Crystal, Case, Theory, Remark, Result
amorphous SiO2 with 4.1 OH/nm², "bis(1-dimethylamino-2-propoxo)nickel adsorbed on a full inhibitor layer of (dimethylamino)trimethylsilane (bound by SiMe3(NMe2) + H* → SiC3H9* + C2H7N; 2.8 per nm²), less one molecule per cell,, cell footprint 1.45 nm²", rev-vdW-DF2//r2SCAN+rVV10, not checked against measurements; one patch of a glass that a learned potential made; the slab has a lower form, molecular adsorption energy (negative if bound) -0.79 eV
clean tungsten (110) surface, "reaction [C6H6N]* + HfCp2Me2 → Me* + [C6H6N]Hf(C5H5)2Me* (HfCp2Me2 = bis(cyclopentadienyl)dimethylhafnium) at a full inhibitor layer of aniline (bound by aniline → C6H6N* + ½ H2; 2.7 per nm²), cell footprint 1.48 nm²", rev-vdW-DF2//r2SCAN+rVV10, "not checked against measurements; from a constrained structure, not a true saddle", transition-state energy relative to the separated reactants -0.52 eV
amorphous HfO2 with 6.7 OH per nm², "reaction O-H* + HfCp(OMe)3 → O-Hf(C5H5)(OMe)2* + MeOH (HfCp(OMe)3 = (cyclopentadienyl)trimethoxohafnium) at a full inhibitor layer of aniline (bound by aniline + OH* → C6H6N* + H2O; 4.2 per nm²), 1.19 nm² cell, gas at 10 Pa", transition-state theory on rev-vdW-DF2//r2SCAN+rVV10, "not checked against measurements; a surface atom is drawn up, over an unknown barrier; an unconfirmed saddle; one patch of a glass that a learned potential made; with estimated vibrations", "log₁₀ of the net reaction rate per surface site (s⁻¹) at 150 °C, side reactions ignored -26.2; log₁₀ of the net reaction rate per surface site (s⁻¹) at 250 °C, side reactions ignored -22.6; log₁₀ of the net reaction rate per surface site (s⁻¹) at 350 °C, side reactions ignored -20.1"
"Ru(0001), with a quarter layer of O in hcp hollows (2×2)", "reaction Hf(NMe2)4 → C8H23HfN4* + H* (by C-H scission, on the surface's metal atoms; Hf(NMe2)4 = tetrakis(dimethylamido)hafnium) at a full inhibitor layer of (dimethylamino)trimethylsilane (bound by SiMe3(NMe2) → SiC3H9* + C2H6N*; 1.1 per nm²), 1.76 nm² cell, gas at 10 Pa", transition-state theory on optB88-vdW//r2SCAN+rVV10, "not checked against measurements; the inhibitors move aside, over an unknown barrier; with estimated vibrations", "log10 of the first-order rate constant for reaction of the adsorbed species, in s⁻¹, at 250 °C 0.1"
"amorphous WO3 slab with a surface OH density of 4.1 per nm², modeling the native oxide on tungsten", "MoO2Cl2 adsorbed on a full inhibitor layer of butylphosphonic acid (bound by BuPO3H2 + OH* → PC4H10O3* + H2O; 1.4 per nm²), cell footprint 1.46 nm²", transition-state theory on optB88-vdW//r2SCAN+rVV10, not checked against measurements; one patch of a glass that a learned potential made; with estimated vibrations, activation energy of non-dissociative desorption at 400 °C (Arrhenius) 0.71 eV; log10 of the molecular desorption rate constant in s⁻¹ at 250 °C 11.1; log10 of the molecular desorption rate constant in s⁻¹ at 400 °C 12.7
pristine (100) surface of TiN, "dicarbonyl(cyclopentadienyl)(ethyl)ruthenium adsorbed, cell footprint 1.16 nm²", RPBE//r2SCAN+rVV10, not checked against measurements, molecular adsorption energy (negative if bound) 0.47 eV
clean copper (111) surface, "reaction HfCp(NMe2)3 → Hf(C5H5)(NMe2)2* + NMe2* (HfCp(NMe2)3 = (cyclopentadienyl)tris(dimethylamido)hafnium) at a full inhibitor layer of butanoic acid (bound by nPrCOOH → C4H7O2* + ½ H2; 6.1 per nm²), 1.48 nm² surface unit cell, gas-phase pressure of 10 Pa", transition-state theory on r2SCAN+rVV10, "not checked against measurements; a structure isn't fully relaxed; a surface atom is drawn up, over an unknown barrier; from a constrained structure, not a true saddle; its electronic state is in doubt; the final products' energy is unknown; with estimated vibrations", "log₁₀ of the net reaction rate per surface site (s⁻¹) at 150 °C, side reactions ignored -45.0; log₁₀ of the net reaction rate per surface site (s⁻¹) at 250 °C, side reactions ignored -37.4; log₁₀ of the net reaction rate per surface site (s⁻¹) at 350 °C, side reactions ignored -32.3"
"Mo(110), with half a layer of O in threefold hollows (2×1)", "reaction Ru(EtCp)2 → C14H17Ru* + H* (by C-H scission, on the surface's metal atoms; Ru(EtCp)2 = bis(ethylcyclopentadienyl)ruthenium) at a full inhibitor layer of butanethiol (bound by BuSH → C4H9S* + ½ H2; 5.0 per nm²), less one molecule per cell,, 1.82 nm² cell, gas at 10 Pa", transition-state theory on r2SCAN+rVV10, not checked against measurements; an unconfirmed saddle; the reference layer relaxed to a lower form; with estimated vibrations, "Ea(from adsorbed state, 250 °C) in the Arrhenius rate law 2.07 eV; log10 of the prefactor of the reaction from the adsorbed state in s⁻¹ at 250 °C 13.5; log10 of the first-order rate constant for reaction of the adsorbed species, in s⁻¹, at 250 °C -6.4; log10 of the reactive uptake coefficient at 250 °C -19.9"
amorphous Al2O3 with 7.2 OH/nm², "reaction O-H* + MoO2(acac)2 → O-MoO2(acac)* + Hacac (MoO2(acac)2 = bis(acetylacetonato)dioxomolybdenum) at a full inhibitor layer of bis(dimethylamino)dimethylsilane (bound by SiMe2(NMe2)2 + H* → SiC4H12N* + C2H7N; 1.8 per nm²), cell footprint 1.11 nm²", r2SCAN+rVV10, an unconfirmed saddle; one patch of a glass that a learned potential made; the slab has a lower form, transition-state Bader charge of the reacting H atom 0.64 e; transition-state Bader charge of the reacting Mo atom 2.76 e